First-principles data

At the DFT-PBE level, the CuPd (B2) system at a degree of Pd richness of 1 shows a facet-to-facet variation in work function of 129 meV and a mean surface stress of 1.56 N/m.
According to DFT-r2SCAN, Ni2Al2Si (space group P3m1, no. 156) has a magnetic moment of 0.00 μ_B/atom.
At the DFT-r2SCAN level, ThRu3B2 (space group P6/mmm, no. 191) shows a ρ of 11.41 g/cm3, a decomposition energy (negative if stable) of 19 meV atom⁻¹, a cohesive energy of 6.73 eV per atom and a DOS at the Fermi level of 0.65 per eV per atom.
According to DFT-r2SCAN, the NdCuOSe (001) surface (space group P4/nmm, no. 129) has a surface energy of 0.71 J m⁻².
According to VASP (PBEsol, Makov-Payne), C-doped Al18Ga30N48 has an ε(+/−) depth of -0.281 eV, a U_eff of 0.641 eV and a defect photoionization energy of 0.907 eV.
Experiment gives LiBO2 (P21/c) a formation enthalpy of -1019.2 kJ/mol, or -2.6409 eV/atom (298.15 K). According to DFT-r2SCAN, LiBO2 (space group I-42d) has an E_form of -2.56 eV per atom.
At the DFT-r2SCAN level, Gd2Cu2In (space group P4/mbm, no. 127) shows a magnetic moment of 3.05 μ_B/atom.
According to DFT-HSE06, AgCuZnBr4 (space group I-4, no. 82) has a calculated band gap E_g of 2.86 eV.
According to DFT-r2SCAN, V3GeN (space group Cmcm, no. 63) has a calculated band gap E_g of 0.00 eV.
According to rev-vdW-DF2, Pb6BeI14 (space group R3) (no spin) has an E_form of -0.58 eV per atom.
According to DFT-r2SCAN, NiSi3As (space group P-3m1, no. 164) has a cell volume per atom of 18.0 Å3/atom.
Measurements on As (R-3m) find a work function of 4.79 eV (photoelectric). At the DFT-r2SCAN level, the simple cubic arsenic (221) surface shows a work function φ of 4.74 eV.
According to DFT-HSE06, RbBe2F5 (space group P321, no. 150) has a calculated E_g (direct) of 9.40 eV.
According to DFT-r2SCAN, LiSc4Ru3 (space group P4/mmm) has a cell volume per atom of 18.1 Å3/atom.
According to r2SCAN+rVV10, BaAg4S3 (space group P1) has a cell volume per atom of 22.2 Å3/atom.
According to DFT-r2SCAN, LiScRu4Sb2 (space group P4/mmm, no. 123) has an E_form of -0.38 eV per atom.
According to DFT-r2SCAN, LaTbNi2Si4 (space group Amm2, no. 38) has a cell volume per atom of 17.4 Å3/atom.
At the r2SCAN+rVV10 level, the CaSnS3 (22-1) surface (space group C2/c, no. 15) shows a valence band maximum below the vacuum level of 6.11 eV.
At the DFT-r2SCAN level, NiInSb (space group R-3m, no. 166) shows a magnetic moment of 0.00 μ_B/atom.
At the DFT-r2SCAN level, PbAlF7 (space group Imma, no. 74) shows an E_form of -2.82 eV per atom.
According to r2SCAN with independent particles and HSE06's gap, magnesium thioaluminate (space group I-4, no. 82) (gap: HSE06, wavelength: 589, thickness: 500) has an ε_∞ (IPA) of 4.28.
According to VASP (PBE, half hole), the O-bridged dimer H3C–Si(O)(O)–O–Si(O)(O)–OH on a surface strained by +0.5% has an O(1s) core-electron binding energy shift of 1.46 eV and a right-atom Si 2p BE shift of 4.07 eV.
According to DFT-r2SCAN, Ba2HfTiO6 (space group Fm-3m, no. 225) has a ρ of 7.29 g/cm3, a decomposition energy (negative if stable) of 5 meV atom⁻¹ and a cohesive energy of 6.74 eV per atom.
According to r2SCAN+rVV10, PbThSe3 (space group Pnma, no. 62) has a magnetic moment of 0.00 μ_B/atom.
According to DFT-r2SCAN, AlWReO8 (space group Cm, no. 8) has a calculated E_g (direct) of 3.52 eV.
According to DFT-r2SCAN, RbKSnO3 (space group C2/c, no. 15) has a shallow-donor binding energy in the hydrogenic effective-mass approximation of 97.82 meV, an orbit radius of a donor electron in the hydrogenic model of 7.9 Å and an ε_static (point-charge screening) of 10.4.
At the RPBE level, Ru3Pt/Ru(0001) at 175 °C and 1000 Pa shows a lowest swap energy with the first subsurface layer of 1.02 eV, an activation energy for O + H of 1.51 eV and a barrier height for OH + H of 1.03 eV.
According to HSE (25% exact exchange in Si, 33% in Ge) defect energies with mass action, B-doped Si with a doping level of 10^20.07 cm⁻³ and a growth temperature of 1100 °C has a common logarithm of the number of holes per cubic centimeter of 20.07 and a supersaturation expressed as a chemical potential difference of 0.306 eV.
At the DFT-r2SCAN level, Sr2ScGaO5 (space group Ima2, no. 46) shows a ρ of 4.82 g/cm3, a decomposition energy (negative if stable) of -29 meV atom⁻¹ and a cohesive energy of 5.82 eV per atom.
At the DFT-PBE level, Zr4Al3C6 (space group R3m, no. 160) shows a cell volume per atom of 12.4 Å3/atom.
At the DFT code (PBEsol) level, HfO2: polar orthorhombic HfO2 with 1 O and 2 Ti added, and 2 Hf removed, in charge state −2, structure 93fdd1 shows an E − E_initial of -0.32 eV.
According to PBE with harmonic transition-state theory and trapping, H in W doped with 20 ppm Ti at T = 270 °C has an apparent diffusivity (log10 of the value in m²/s) of -8.557 and a log₁₀[Φ/(mol m⁻¹ s⁻¹ Pa^(−1/2))] of -18.07.